Q: What does PBE give for Fe4Sb12Sr (Im-3)?
A: The volume per atom is 23 A^3/atom.